Crystal; Symmetry; Functional; Energy of formation [eV per atom]
orthorhombic Al2BP3; Imm2; rMS-RPBEl; -0.43